Within DFT (r2SCAN), CaGd2TlN in P4/mmm is found to have a formation energy from the elements of -0.99 eV per atom.